{"compound": "Fm-3m CaO(100) on Pm-3m BaZrO3(100)", "method": "r2SCAN+rVV10", "work of separation [J/m^2]": 0.951, "shortest film–substrate distance [Å]": 2.24, "interface dipole barrier [eV]": -1.05}
{"compound": "P3121 GeO2 (10-10) grown on Imma MgB7 (011)", "method": "r2SCAN+rVV10 with HSE06 band edges", "E_v(film) - E_v(substrate) [eV]": -3.50, "E_c(film) - E_c(substrate) [eV]": -0.219}